Simulation summary

compound & symmetry & system & functional & remark & result \\
\hline
monoclinic Cd2 Hg1 Mg3 Te6 & Cm, no. 8 & neutral antisite Mg on the Cd sublattice (MgCd) (site 2 of 2), 36-atom cell, from the pure elements & N12 & - & formation energy -0.54 eV \\
orthorhombic Ba1 Mg1 S2(001) surface & Pnma, no. 62 & 13.8 Å film & r2SCAN+rVV10 & doubtful: the cell's symmetry or starting geometry may have kept it from a lower structure & specific surface energy 0.76 J m⁻² \\
cubic Mg6 O8 Ti1 & Fm-3m, no. 225 & Ga dopant on a Mg site (GaMg), 16.7% Ga & DFT (LDA) & doubtful: the moment doesn't fit the electron count, so bands are partly filled on this k-mesh & calculated maximum gap around the Fermi energy 2.805 eV; calculated energy gap between occupied and unoccupied states 0.000 eV \\
fluorite-type PtSn$_2$(110) surface & - & 9.1 Å film & r2SCAN+SOC & - & D(E) averaged from about 0.2 eV below to about 0.2 eV above E$_F$ 0.316 states/eV per atom \\
tetragonal B2 Ga1 Rh5 Sc2 & P4/mbm, no. 127 & neutral antisite Ga on the Rh sublattice (GaRh) (14-fold site), 40-atom cell, from the pure elements & DFT-HSE06 & doubtful: it includes the strain energy of another functional's geometry & formation energy 2.67 eV \\
Mg3Pb3P2TeO14 & P321 & Si substituting for P, 1 in 4 & MACE-MPA-0 (machine-learned potential) & - & energy of substitution 0.73 eV \\
trigonal As1 N2 U2 & P-3m1, no. 164 & neutral U-site vacancy (VU), 30-atom cell, from the pure elements & PET-OMat-S (machine-learned potential) & - & formation energy 4.64 eV \\
tetragonal C4 Ta2 W1 Zr1(100) surface & I-4m2, no. 119 & 11.2 Å film & r2SCAN+SOC & - & work function 3.39 eV \\
Ga2Al4AsSb5 & P3m1 & Mg substituting for Al (site 2 of 4), 1 in 16 & r2SCAN+rVV10 & doubtful: the moment doesn't fit the electron count, so bands are partly filled on this k-mesh & total spin moment m$_s$ of the cell 0.543 μB; largest on-site spin moment 0.051 μB \\
monoclinic N1 Ni2 Sn2 Sr2(010) surface & C2/m, no. 12 & 8.3 Å film & r2SCAN+rVV10 & - & D(E) averaged from about 0.2 eV below to about 0.2 eV above E$_F$ 0.649 states/eV per atom \\
triclinic Mo1 Nb1 S2 Se2 & P-1, no. 2 & neutral Nb-site vacancy (VNb), 24-atom cell, from the pure elements & PET-OMat-S (machine-learned potential) & doubtful: it includes the strain energy of another functional's geometry & formation energy 5.53 eV \\
orthorhombic Co2 Rh1 W1 & Amm2, no. 38 & neutral antisite W on the Rh sublattice (WRh), 32-atom cell & DFT-PBEsol & - & average outward movement of the atoms coordinating the defect site 0.012 Å; max. displacement of host atoms 0.029 Å \\
tetragonal Cu4 Ge1 & P4/nbm, no. 125 & - & DFT-r2SCAN & - & lattice constant a 4.962 Å; c-axis length 5.425 Å; density ρ 8.125 g/cc; average nearest-neighbour interatomic distance 2.407 Å; average distance d$_{avg}$ from Ge to the 8 nearest atoms 2.472 Å \\
tetragonal Hf1 Sb1 Sc1 & P4/nmm, no. 129 & Mg dopant on a Sc site (MgSc), 1 in 8 & DFT-r2SCAN & - & energy of substitution 0.96 eV \\
tetragonal Hg7 S1 Te6 & I-4m2, no. 119 & neutral antisite Hg on the Te sublattice (HgTe) (site 3 of 3), 28-atom cell, from the pure elements & DFT (LDA) & doubtful & formation energy 1.68 eV \\
monoclinic ordered Cs$_{0.2}$Rb$_{0.8}$F & C2/m, no. 12 & - & PET-MAD-S 1.6 (machine-learned potential) & - & average volume per atom 23.2 Å³ per atom \\
tetragonal Ag4 La5 Y1(101) surface & P4/mmm, no. 123 & 11.0 Å film & optB88-vdW & doubtful: it includes the strain energy of another functional's geometry & specific surface energy 1.08 J m⁻² \\
rhombohedral Na2 O6 Te1 Ti1(11-20) surface & R-3, no. 148 & 10.8 Å film & DFT (LDA) & - & calculated direct band gap 2.128 eV \\
ThOPo & P4/nmm & - & DFT (LDA) & - & harmonic average of the effective mass of holes over crystal directions 0.281 m_0 \\
hexagonal Ba1 Cu1 Sn1 & P6$_3$/mmc, no. 194 & Ni dopant on a Cu site (NiCu), 1 in 8 & PET-OMat-S (machine-learned potential) & - & energy of substitution 0.14 eV \\
rhombohedral Cu2 Mg4 Ni1(0001) surface & R-3m, no. 166 & 14.0 Å film & DFT-HSE06 & - & work function 3.42 eV \\
cubic Mg2 O1 Sc6(111) surface & Fm-3m, no. 225 & 15.6 Å film & DFT-HSE06 & doubtful: it includes the strain energy of another functional's geometry & specific surface energy 1.21 J m⁻² \\
TaVO5 & P4/nmm & Sn substituting for V, 1 in 4 & DFT-r2SCAN & - & lattice constant a 6.884 Å; c-axis length 3.978 Å; doped-site bond distance d$_{avg}$, averaged over the 4 nearest neighbours 1.924 Å; relative change in volume per atom 1.952 % \\
Sc2CuGa2 & P4/mbm & - & DFT-PBEsol & - & formation energy from the elements -0.53 eV per atom \\